Simulation summary

ZrTe3 (space group P21/m), electron carriers by r2SCAN + SOC (remark: The undoped crystal's own electrons and holes change the coefficient by 10 μV/K or more up to 10²¹ per cm³ at 300 K, up to 10²¹ at 600 K and up to 10²¹ at 900 K, and the second set's often at heavier doping and lower temperature too. Those values hang on the overlap, and on giving electrons and holes the same relaxation time. r2SCAN can close a real gap. HSE06 gives these bands no gap) -> absolute Seebeck coefficient S(T = 300 K) at doping level N = 1e+18 cm⁻³ -19 μV K⁻¹, absolute Seebeck coefficient S(T = 300 K) at doping level N = 1e+19 cm⁻³ -19 μV K⁻¹, absolute Seebeck coefficient S(T = 300 K) at doping level N = 1e+20 cm⁻³ -18 μV K⁻¹, absolute Seebeck coefficient S(T = 300 K) at doping level N = 1e+21 cm⁻³ -10 μV K⁻¹
BaAuScSe3 (space group P21/m), p-type transport by r2SCAN + SOC (remark: The undoped crystal's own electrons and holes change the coefficient by 10 μV/K or more up to 10¹⁹ per cm³ at 600 K and up to 10²⁰ at 900 K, and the second set's often at heavier doping and lower temperature too. Those values, of which some even have their sign reversed, hang on the gap, and on giving electrons and holes the same relaxation time. r2SCAN usually makes a gap too narrow. HSE06 gives these bands a gap of 0.87 eV) -> absolute Seebeck coefficient S(T = 300 K) at doping level N = 1e+18 cm⁻³ 446 μV K⁻¹, absolute Seebeck coefficient S(T = 300 K) at doping level N = 1e+19 cm⁻³ 255 μV K⁻¹, absolute Seebeck coefficient S(T = 300 K) at doping level N = 1e+20 cm⁻³ 103 μV K⁻¹, absolute Seebeck coefficient S(T = 300 K) at doping level N = 1e+21 cm⁻³ 16 μV K⁻¹
Lu2Ge2O7 (space group P41212), electron carriers by r2SCAN + SOC -> absolute Seebeck coefficient S(T = 300 K) at doping level N = 1e+18 cm⁻³ -381 μV K⁻¹, absolute Seebeck coefficient S(T = 300 K) at doping level N = 1e+19 cm⁻³ -193 μV K⁻¹, absolute Seebeck coefficient S(T = 300 K) at doping level N = 1e+20 cm⁻³ -58 μV K⁻¹
Sr6BiAl(BO3)6 (space group R-3), electron carriers by r2SCAN + SOC (remark: The electrons are so heavy that they may hop rather than move in bands, which the calculation assumes) -> absolute Seebeck coefficient S(T = 300 K) at doping level N = 1e+18 cm⁻³ -718 μV K⁻¹, absolute Seebeck coefficient S(T = 300 K) at doping level N = 1e+19 cm⁻³ -520 μV K⁻¹, absolute Seebeck coefficient S(T = 300 K) at doping level N = 1e+20 cm⁻³ -320 μV K⁻¹, absolute Seebeck coefficient S(T = 300 K) at doping level N = 1e+21 cm⁻³ -111 μV K⁻¹
Cu2In2SiS6 (space group Cc), p-type transport by r2SCAN + SOC (remark: The undoped crystal's own electrons and holes change the coefficient by 10 μV/K or more up to 10¹⁸ per cm³ at 600 K and up to 10¹⁹ at 900 K, and the second set's often at heavier doping and lower temperature too. Those values, of which some even have their sign reversed, hang on the gap, and on giving electrons and holes the same relaxation time. r2SCAN usually makes a gap too narrow. HSE06 gives these bands a gap of 1.69 eV) -> absolute Seebeck coefficient S(T = 300 K) at doping level N = 1e+18 cm⁻³ 605 μV K⁻¹, absolute Seebeck coefficient S(T = 300 K) at doping level N = 1e+19 cm⁻³ 409 μV K⁻¹, absolute Seebeck coefficient S(T = 300 K) at doping level N = 1e+20 cm⁻³ 229 μV K⁻¹, absolute Seebeck coefficient S(T = 300 K) at doping level N = 1e+21 cm⁻³ 100 μV K⁻¹
Ba2MgO3 (space group C2/c), p-type transport by HSE06 + SOC -> absolute Seebeck coefficient S(T = 300 K) at doping level N = 1e+18 cm⁻³ 678 μV K⁻¹, absolute Seebeck coefficient S(T = 300 K) at doping level N = 1e+19 cm⁻³ 481 μV K⁻¹, absolute Seebeck coefficient S(T = 300 K) at doping level N = 1e+20 cm⁻³ 289 μV K⁻¹, absolute Seebeck coefficient S(T = 300 K) at doping level N = 1e+21 cm⁻³ 128 μV K⁻¹
Ca2Mg2CuP3 (space group P63/mmc), electrons by HSE06 + SOC -> absolute Seebeck coefficient S(T = 300 K) at doping level N = 1e+18 cm⁻³ -493 μV K⁻¹, absolute Seebeck coefficient S(T = 300 K) at doping level N = 1e+19 cm⁻³ -297 μV K⁻¹, absolute Seebeck coefficient S(T = 300 K) at doping level N = 1e+20 cm⁻³ -121 μV K⁻¹, absolute Seebeck coefficient S(T = 300 K) at doping level N = 1e+21 cm⁻³ -34 μV K⁻¹
SrS3 (space group Aea2), electrons by r2SCAN + SOC -> absolute Seebeck coefficient S(T = 300 K) at doping level N = 1e+18 cm⁻³ -570 μV K⁻¹, absolute Seebeck coefficient S(T = 300 K) at doping level N = 1e+19 cm⁻³ -375 μV K⁻¹, absolute Seebeck coefficient S(T = 300 K) at doping level N = 1e+20 cm⁻³ -198 μV K⁻¹, absolute Seebeck coefficient S(T = 300 K) at doping level N = 1e+21 cm⁻³ -68 μV K⁻¹
trigonal YOF, p-type transport by HSE06 + SOC -> absolute Seebeck coefficient S(T = 300 K) at doping level N = 1e+18 cm⁻³ 723 μV K⁻¹, absolute Seebeck coefficient S(T = 300 K) at doping level N = 1e+19 cm⁻³ 524 μV K⁻¹, absolute Seebeck coefficient S(T = 300 K) at doping level N = 1e+20 cm⁻³ 326 μV K⁻¹, absolute Seebeck coefficient S(T = 300 K) at doping level N = 1e+21 cm⁻³ 131 μV K⁻¹
Ba2YInTe5 (space group Cmc21), electron carriers by HSE06 + SOC -> absolute Seebeck coefficient S(T = 300 K) at doping level N = 1e+18 cm⁻³ -357 μV K⁻¹, absolute Seebeck coefficient S(T = 300 K) at doping level N = 1e+19 cm⁻³ -178 μV K⁻¹, absolute Seebeck coefficient S(T = 300 K) at doping level N = 1e+20 cm⁻³ -63 μV K⁻¹
cubic Rb2SnBr6, p-type transport by r2SCAN + SOC -> absolute Seebeck coefficient S(T = 300 K) at doping level N = 1e+18 cm⁻³ 612 μV K⁻¹, absolute Seebeck coefficient S(T = 300 K) at doping level N = 1e+19 cm⁻³ 415 μV K⁻¹, absolute Seebeck coefficient S(T = 300 K) at doping level N = 1e+20 cm⁻³ 231 μV K⁻¹, absolute Seebeck coefficient S(T = 300 K) at doping level N = 1e+21 cm⁻³ 100 μV K⁻¹
antifluorite Rb2O (space group Fm-3m), holes by HSE06 + SOC -> absolute Seebeck coefficient S(T = 300 K) at doping level N = 1e+18 cm⁻³ 828 μV K⁻¹, absolute Seebeck coefficient S(T = 300 K) at doping level N = 1e+19 cm⁻³ 630 μV K⁻¹, absolute Seebeck coefficient S(T = 300 K) at doping level N = 1e+20 cm⁻³ 432 μV K⁻¹, absolute Seebeck coefficient S(T = 300 K) at doping level N = 1e+21 cm⁻³ 239 μV K⁻¹
Ba3Al3P5 (space group R-3c), p-type transport by HSE -> absolute Seebeck coefficient S(T = 300 K) at doping level N = 1e+18 cm⁻³ 598 μV K⁻¹, absolute Seebeck coefficient S(T = 300 K) at doping level N = 1e+19 cm⁻³ 400 μV K⁻¹, absolute Seebeck coefficient S(T = 300 K) at doping level N = 1e+20 cm⁻³ 206 μV K⁻¹, absolute Seebeck coefficient S(T = 300 K) at doping level N = 1e+21 cm⁻³ 33 μV K⁻¹
HgCd3S4 (space group Pmn21), electrons by r2SCAN + SOC -> absolute Seebeck coefficient S(T = 300 K) at doping level N = 1e+18 cm⁻³ -239 μV K⁻¹, absolute Seebeck coefficient S(T = 300 K) at doping level N = 1e+19 cm⁻³ -86 μV K⁻¹, absolute Seebeck coefficient S(T = 300 K) at doping level N = 1e+20 cm⁻³ -24 μV K⁻¹
hexagonal Na3Sb (space group P63/mmc), holes by HSE06 + SOC -> absolute Seebeck coefficient S(T = 300 K) at doping level N = 1e+18 cm⁻³ 452 μV K⁻¹, absolute Seebeck coefficient S(T = 300 K) at doping level N = 1e+19 cm⁻³ 263 μV K⁻¹, absolute Seebeck coefficient S(T = 300 K) at doping level N = 1e+20 cm⁻³ 126 μV K⁻¹, absolute Seebeck coefficient S(T = 300 K) at doping level N = 1e+21 cm⁻³ 56 μV K⁻¹
Ca2ZnO3 (space group Cmc21), electron carriers by r2SCAN + SOC -> absolute Seebeck coefficient S(T = 300 K) at doping level N = 1e+18 cm⁻³ -383 μV K⁻¹, absolute Seebeck coefficient S(T = 300 K) at doping level N = 1e+19 cm⁻³ -194 μV K⁻¹, absolute Seebeck coefficient S(T = 300 K) at doping level N = 1e+20 cm⁻³ -59 μV K⁻¹